## Mn3Ni2RhP3 (Amm2, orthorhombic)
r²SCAN results
nearest neighbours (Ni–P): 2.25 Å
nearest neighbours (Mn–P): 2.31 Å
nearest neighbours (Rh–P): 2.35 Å

## Rb2BiInTe4 (I-42m, tetragonal)
r2SCAN+rVV10 shifted to the HSE06 gap results
refractive index at long wavelengths: 2.95
electronic permittivity: 8.70
refractive index at 589 nm: 3.09
birefringence at long wavelengths: 0.501
birefringence at 589 nm: 0.399
onset of direct absorption at 1 per μm: 1.76 eV